DFT results

At the HISS level, an O vacancy near the interface of a-Al2O3 on In2O3(001) in the bixbyite (Ia-3) structure (a-Al2O3 side, 0.1 Å from interface 1, local coordination 2 Al + 2 In) (remark: one site in one model; shallow levels aren't counted; a nearby site is lower; a lower state of another sort isn't counted; includes a wider rearrangement of the stack; a lower structure may be missing) shows an equilibrium charge state (EF at the VBM of bixbyite-phase In2O3) of 2 e and an energetically favoured charge state with the Fermi level at the CB edge of bixbyite-phase In2O3 of 0.00 e.